Computed values

According to DFT (r2SCAN), interstitial C at the (211) twin boundary in C11b WSi2 (one solute atom per 0.85 nm²) (remark: not checked against measurements) has a ΔW_sep per solute atom (Rice-Wang), as-cleaved solute site, negative for embrittlement of -0.70 eV, a change in work of separation per unit area (solute left in its as-cleaved position) of -0.13 J/m² and a free surface segregation energy of an interstitial solute relative to bulk WSi2, solute left in place on cleaving (< 0 when bound) of -3.59 eV.

At the RPBE level, the interfacial boron interstitial in coincidence-matched Al3Sc(111)/TiN(111) with the TiN slab terminated by Ti (one impurity atom per 0.87 nm², near-coincidence match of 1:4 surface cells, in-plane rotation 0°, misfit accommodated by straining TiN -3.4% and -3.4%) (remark: the same calculation in r2SCAN missed its lab check; an idealized interface, with no sites tried inside the TiN; the conductor would break within itself first) shows a Rice-Wang strengthening energy per solute atom (positive = strengthening, negative = embrittling), solute remaining on the Al3Sc surface of -0.35 eV.

At the DFT (r2SCAN) level, Co at the Σ9 (111)/(-1-15) asymmetric [1-10] tilt boundary of an fcc Cu bicrystal (one impurity atom per 1.00 nm²) (remark: only its sign was checked against measurements) shows a Rice-Wang strengthening energy per solute atom (positive = strengthening, negative = embrittling), solute in its most stable site on either fracture surface of 0.02 eV and a Δ(2γ_int), solute at its most stable site on either fracture surface of 0.00 J/m².

At the DFT (r2SCAN) level, S substituting for Si at the coincidence interface of tetragonal WSi2(110) with Ti-terminated TiN(111) (one solute atom per 0.71 nm², matched at 4:9 surface cells, rotated by 0.2°, TiN strained by 1.2% and 0.4%) (remark: this method missed its lab check; an idealized interface, with no sites tried inside the TiN; the conductor would break within itself first) shows a Rice-Wang strengthening energy per solute atom (positive = strengthening, negative = embrittling), solute remaining on the TiN surface of -3.04 eV and a change in work of separation per unit area, solute on the TiN fracture surface of -0.69 J/m².

According to DFT (PBEsol), Sn at the coincidence interface of Mo(110) with β-Si3N4(0001) (one solute atom per 1.05 nm², matched at 15:2 surface cells, rotated by 19.5°, Si3N4 strained by 3.6% and 1.5%) (remark: the same calculation in r2SCAN missed its lab check; an idealized interface, with no sites tried inside the Si3N4; the fracture surfaces are metastable) has a solute-induced change in the work of separation per solute atom in the Rice-Wang model, solute on the Mo side after fracture (negative = embrittling) of -1.37 eV.

At the DFT (r2SCAN) level, interfacial W at coincident Mo(110)/w-AlN(000-1) (N-terminated) (one impurity atom per 0.84 nm², near-coincidence match of 6:5 surface cells, in-plane rotation 19.5°, misfit accommodated by straining AlN 1.4% and -0.6%) (remark: this method missed its lab check; an idealized interface, with no sites tried inside the AlN) shows a solute-induced change in the work of separation per solute atom in the Rice-Wang model, solute on the Mo side after fracture (negative = embrittling) of 0.02 eV and a change in work of separation per unit area (solute on the Mo fracture surface) of 0.00 J/m².

According to DFT (PBEsol), P substituting for Al at the coincidence interface of Al-terminated θ-CuAl2(001) with TiN(001) (one impurity atom per 0.72 nm², near-coincidence match of 1:4 surface cells, in-plane rotation 0°, misfit accommodated by straining TiN 0.3% and 0.3%) (remark: the same calculation in r2SCAN missed its lab check; an idealized interface, with no sites tried inside the TiN) has a Rice-Wang strengthening energy per solute atom (positive = strengthening, negative = embrittling), solute remaining on the TiN surface of 0.56 eV.

According to RPBE, Si replacing Al at the coincidence interface between Al3Sc(111) and Ti(0001) (0.87 nm² of interface per solute atom, supercell with 1:4 surface cells, rotation angle 0°, in-plane strains in Ti of -1.6% and -1.6%) (remark: the same calculation in r2SCAN missed its lab check; an idealized interface, with no sites tried inside the Ti; a lower structure may exist; a lower, rearranged form isn't counted; the conductor would break within itself first) has a Rice-Wang strengthening energy per solute atom (positive = strengthening, negative = embrittling), solute remaining on the Al3Sc surface of -0.06 eV.

According to DFT (r2SCAN), Ta segregated at the Σ9 (221)[1-10] symmetric tilt grain boundary in bcc Mo (one impurity atom per 0.89 nm²) (remark: only its sign was checked against measurements) has a ΔW_sep per solute atom (Rice-Wang), as-cleaved solute site, negative for embrittlement of 0.40 eV and a change in work of separation per unit area (solute left in its as-cleaved position) of 0.07 J/m².

At the DFT (r2SCAN) level, interstitial F in the Σ11 (113)[1-10] symmetric tilt GB of CaF2-structured NiSi2 (one impurity atom per 0.72 nm²) (remark: not checked against measurements) shows a Rice-Wang strengthening energy per solute atom (positive = strengthening, negative = embrittling), solute in its most stable site on either fracture surface of -1.14 eV, a Δ(2γ_int), solute at its most stable site on either fracture surface of -0.25 J/m² and a free-surface segregation energy ΔE_seg^FS in NiSi2, relative to the solute on an interstitial bulk site, for the most stable site on either fracture surface (negative = segregation favored) of -3.48 eV.

According to DFT (r2SCAN), Cu at the fcc Rh Σ5 (310)[001] symmetric tilt GB (one impurity atom per 0.91 nm²) (remark: only its sign was checked against measurements) has a Rice-Wang strengthening energy per solute atom (positive = strengthening, negative = embrittling), solute in its most stable site on either fracture surface of -0.58 eV and a Δ(2γ_int), solute at its most stable site on either fracture surface of -0.10 J/m².

At the DFT (r2SCAN) level, Th solute at the Σ7(321)[-111] STGB of fcc Ir (one impurity atom per 0.83 nm²) (remark: only its sign was checked against measurements) shows a Rice-Wang strengthening energy per solute atom (positive = strengthening, negative = embrittling), solute in its most stable site on either fracture surface of -3.18 eV and a Δ(2γ_int), solute at its most stable site on either fracture surface of -0.61 J/m².

According to DFT (r2SCAN), interfacial F in the Ir(111)/Ti-TiN(111) coincidence interface (Ti-terminated TiN) (one impurity atom per 1.02 nm², near-coincidence match of 16:13 surface cells, in-plane rotation 13.9°, misfit accommodated by straining TiN 0.8% and 0.8%) (remark: this method missed its lab check; an idealized interface, with no sites tried inside the TiN; the conductor would break within itself first) has a solute-induced change in the work of separation per solute atom in the Rice-Wang model, solute on the Ir side after fracture (negative = embrittling) of -1.33 eV and a change in work of separation per unit area (solute on the Ir fracture surface) of -0.21 J/m².

According to DFT (PBEsol), Si-site C at the (111) twin boundary in NiSi (MnP structure type) (one impurity atom per 1.14 nm²) (remark: not checked against measurements; the cut leaves faces that lie above the crystal's plain ones) has a Rice-Wang strengthening energy per solute atom (positive = strengthening, negative = embrittling), solute in its most stable site on either fracture surface of -0.55 eV.

At the DFT (r2SCAN) level, S at an Al site of the [1-10] Σ3 (112) symmetric tilt grain boundary in ordered L1_2 Al3Sc (one impurity atom per 1.64 nm²) (remark: not checked against measurements; the host has moments that may be an artifact; the cut leaves faces that lie above the crystal's plain ones) shows a ΔW_sep per solute atom (Rice-Wang), as-cleaved solute site, negative for embrittlement of -1.34 eV, a change in work of separation per unit area (solute left in its as-cleaved position) of -0.13 J/m² and a surface segregation energy from a substitutional site in bulk Al3Sc, solute left at its as-cleaved site (negative if bound) of -2.86 eV.

According to RPBE, Cl substituting for Al at the Σ5 (210)[001] symmetric tilt grain boundary in CsCl-type NiAl (one solute atom per 0.73 nm²) (remark: not checked against measurements; a lower, rearranged form isn't counted) has a Rice-Wang strengthening energy per solute atom (positive = strengthening, negative = embrittling), solute in its most stable site on either fracture surface of -3.29 eV.